Simulation summary

[r²SCAN] Ag3AlS4 (Pmm2): volume = 22 Å³/atom